r²SCAN gives Ba6Pd (P21/m, No. 11) a largest atomic moment of 0.14 μB, a magnetisation of 0.01 T, a size of the spin polarisation at Fermi level of 3 % and a lead of parallel spins over the best other order of 44 meV per magnetic atom. r²SCAN+U gives K2Fe2O5 (C2/m, No. 12) a largest atomic moment of 2.96 μB, a magnetisation of 0.00 T and a lead of parallel spins over the best other order of -91 meV per magnetic atom. r²SCAN+rVV10 predicts that CsMn(CN)3 (I4/mmm, No. 139) has a largest atomic moment of 3.11 μB, a magnetisation of 0.00 T and a lead of parallel spins over the best other order of -36 meV per magnetic atom. r²SCAN+U+rVV10 gives tungsten(V) oxytribromide (P42/mnm, No. 136) a largest atomic moment of 0.42 μB, a magnetisation of 0.00 T and a lead of parallel spins over the best other order of -2 meV per magnetic atom. r²SCAN predicts that Mn2ScO5(OH) (Cm) has a largest atomic moment of 2.40 μB, a magnetisation of 0.00 T and a lead of parallel spins over the best other order of -20 meV per magnetic atom. r²SCAN+rVV10 gives CoMnSe2 (I-42d, No. 122) a largest atomic moment of 4.17 μB, a magnetisation of 0.26 T and a lead of parallel spins over the best other order of -212 meV per magnetic atom. r²SCAN+U gives K3Mg2Cr2F12 (C2/c, No. 15) (remark: the magnetic order is undecided) a largest atomic moment of 2.85 μB, a magnetisation of 0.32 T, a size of the spin polarisation at Fermi level of 100 % and a lead of parallel spins over the best other order of 2 meV per magnetic atom. r²SCAN+rVV10 predicts that AgMn3Se4 (I-42m, No. 121) has a largest atomic moment of 4.22 μB, a magnetisation of 0.82 T, a size of the spin polarisation at Fermi level of 100 % and a lead of parallel spins over the best other order of 7 meV per magnetic atom.